Simulation summary

Y_S defect in a free-standing 2H-MoS₂ monolayer
functional: HSE06
remark: such sites, shapes and spins missed their lab check
total spin magnetisation (q = +1): 2 μB
nearest-neighbour Y–Mo distance in charge state +1: 2.97 angstrom
Bader charge of Y for the defect in charge state +1: 1.74 e
total spin magnetisation (q = 0): 1 μB
nearest-neighbour Y–Mo distance in charge state 0: 2.85 angstrom
Bader charge of Y for the defect in charge state 0: 1.65 e

an O vacancy near the interface of orthorhombic Hf0.5Zr0.5O2(100) on amorphous SiO2, 1.9 Å into the amorphous SiO2 from interface 1, at a site bonded to 2 Si
functional: HSE06
remark: one site in one model
total spin moment in charge state 0: 0.00 μB
minimum silicon–silicon separation across the vacancy in the 0 charge state: 2.40 angstrom

oxygen interstitial near the heterointerface of an amorphous SiO₂ film on amorphous InGaZnO₄, d = 1.6 Å from interface 2 into a-SiO₂, bonding: 2 O (q = +2), 2 Si (q = -2)
functional: HSE06
remark: one site in one model
total spin moment in charge state 0: 0.00 μB
O–O bond length, the shortest bond of the O atom, in charge state 0: 1.433 angstrom
Q(O) from IAO analysis, charge state 0: -0.47 e

Si dangling bond with three C back bonds near the interface of SiO₂ on 4H-SiC{0001} polar faces, 0.8 Å deep in 4H-SiC, interface 1, Si-face (0001) 4H-SiC/SiO₂
functional: HSE06
remark: one site in one model
total spin moment in charge state 0: 1 μB
distance from the Si atom to its nearest bonded neighbor, C, in the 0 charge state: 1.887 angstrom
Q(Si) from IAO analysis, charge state 0: 0.75 e
largest local magnetic moment by Hirshfeld analysis, on Si, charge state 0: 0.56 μB

interstitial H near the interface of amorphous HfO2 on amorphous InGaZn4O7, 3.9 Å into the amorphous InGaZn4O7 from interface 2, bonded to 1 O at charge +1, bonded to 2 Zn at charge -1
functional: HSE06
remark: one site in one model
total spin moment in charge state -1: 0.00 μB
distance from the H atom to its nearest bonded neighbor, Zn, in the -1 charge state: 1.658 angstrom
Q(H) from IAO analysis, charge state -1: -0.58 e

an O vacancy with added 2 H near the interface of amorphous Al2O3 on amorphous InGa3Zn2O8, 0.7 Å into the amorphous Al2O3 from interface 1
functional: HSE06
remark: one site in one model
total spin moment in charge state 0: 0.00 μB

sodium adatom on free-standing single-layer 1T-SnS₂
functional: HSE06
remark: such sites, shapes and spins missed their lab check
total spin magnetisation (q = +1): 0.0 μB
nearest-neighbour Na–S distance in charge state +1: 2.85 angstrom
elevation of the sodium atom above the sheet's outer plane of atoms with charge +1: 1.94 angstrom
Bader charge of Na for the defect in charge state +1: 0.91 e
total spin magnetisation (q = -1): 0.0 μB
nearest-neighbour Na–S distance in charge state -1: 2.74 angstrom

Ti_int inside the layer in free-standing InSe monolayer
functional: HSE06
remark: the same atoms are lower as another defect; such sites, shapes and spins missed their lab check
total spin magnetisation (q = +2): 2 μB
nearest-neighbour Ti–Se distance in charge state +2: 2.48 angstrom
Bader charge of Ti for the defect in charge state +2: 1.08 e
total spin magnetisation (q = +1): 3 μB
nearest-neighbour Ti–Se distance in charge state +1: 2.43 angstrom
Bader charge of Ti for the defect in charge state +1: 0.94 e